Simulation summary

* Ti3Au intermetallic (P4/mmm, no. 123), (001) biaxial strain, ε = +1%: EAM (force field) (remark: doubtful: it relaxed to a cell whose proportions differ from the given one's by over 8%) elastic strain energy 0.665 meV atom⁻¹, average in-plane stress (tensile positive) 0.625 GPa
* Nb10CoRh intermetallic (C2/m, no. 12), (100) biaxial strain, ε = -3%: PET-OMat-S (machine-learned potential) elastic strain energy 24.09 meV atom⁻¹, average in-plane stress (tensile positive) -7.821 GPa
* Cd4BeTe5 (R3m), +2% uniaxial strain along [0001]: MACE-MPA-0 (machine-learned potential) elastic strain energy 2.489 meV atom⁻¹, σ (uniaxial, tension positive) 1.197 GPa
* Sr6Ca2N4Se (R3m, no. 160), (0001) biaxial strain, ε = -0.8%: DFT-PBEsol elastic strain energy 0.804 meV atom⁻¹, average in-plane stress (tensile positive) -0.623 GPa
* TaNbP2 (Pmm2), +1.5% biaxial strain in the (010) plane, other dimensions held: PET-OMat-S (machine-learned potential) elastic strain energy 9.430 meV atom⁻¹, average in-plane stress (tensile positive) 6.093 GPa
* SrCO3 (R3m, no. 160), +1.5% axial strain along [0001] at fixed cross-section: DFT-PBEsol elastic strain energy 0.296 meV atom⁻¹, σ (uniaxial, tension positive) 0.785 GPa
* half-Heusler HfPdSn, (111) biaxial strain, ε = -1.2%: DFT-PBEsol elastic strain energy 5.114 meV atom⁻¹, average in-plane stress (tensile positive) -3.203 GPa
* wurtzite GaN (P63mc), +1.2% uniaxial strain along [1-100]: DFT-r2SCAN elastic strain energy 1.440 meV atom⁻¹, σ (uniaxial, tension positive) 3.537 GPa
* GeSi3C3Sn (Cm, no. 8), +1% biaxial strain in (010), no Poisson relaxation: DFT-PBEsol elastic strain energy 2.970 meV atom⁻¹, average in-plane stress (tensile positive) 3.516 GPa
* Al4P2AsSb (R3m, no. 160), +3% biaxial strain in (0001), no Poisson relaxation: DFT-r2SCAN elastic strain energy 22.43 meV atom⁻¹, average in-plane stress (tensile positive) 4.862 GPa
* Mg5ZnS2Te4 (P3m1, no. 156), +2.4% biaxial strain in (0001), no Poisson relaxation: DFT-PBEsol elastic strain energy 9.637 meV atom⁻¹, average in-plane stress (tensile positive) 2.139 GPa
* L12 TiCo3, -3.6% biaxial strain in (111), no Poisson relaxation: MACE-MPA-0 (machine-learned potential) elastic strain energy 46.62 meV atom⁻¹, average in-plane stress (tensile positive) -19.78 GPa
* α-cristobalite GeO2, (110) biaxial strain, ε = +2%: DFT-PBEsol elastic strain energy 1.516 meV atom⁻¹, average in-plane stress (tensile positive) 0.809 GPa
* cobalt palladium copper nitride (CoPdCu2N) (P4/mmm, no. 123), (001) biaxial strain, ε = -4.5%: DFT-PBEsol (remark: doubtful) elastic strain energy 52.77 meV atom⁻¹
* 4H-Ag, (0001) biaxial strain, ε = +1%: DFT-r2SCAN (remark: doubtful) elastic strain energy 1.776 meV atom⁻¹
* Cu2ZnSnS3Se (P1, no. 1), [010] axis strained uniaxially by +2%: PET-OMAD-S+D3(BJ) (machine-learned potential) elastic strain energy 1.029 meV atom⁻¹, σ (uniaxial, tension positive) 0.874 GPa